Calculated properties

formula, symmetry, system, functional, remark, result
Ru2GeSi, P21, -, PET-OMat-S (machine-learned potential), -, VRH shear modulus G 78.09 GPa; isotropic Young's modulus in the Voigt–Reuss–Hill (VRH) scheme 204.5 GPa
WMn2B4, "Immm, orthorhombic", "(010) slab, 7.7 Å thick film", DFT (r2SCAN), doubtful: it includes the strain energy of another functional's geometry, surface energy γ 3.1 J/m^2